DFT results

According to r2SCAN on HSE06 geometries, Sc on Hf's site next to Ti on Hf's site in HfO2 in Pca21 (charge 0, spin 1/2, about C1 symmetry, nucleus: O with 3 Hf at 2.13 to 2.21 Å and 1 Ti at 2.28 Å, 2.61 Å from the atom with the most spin) (remark: a lower, rearranged state exists; the electron may be partly the host's own; in a test radical the isotropic part was over 25% off the all-electron value) has an isotropic ¹⁷O hyperfine constant A<sub>iso</sub> of -9.21 MHz and a ¹⁷O dipolar hyperfine coupling T (A∥ = a<sub>iso</sub> + 2T) of -7.04 MHz.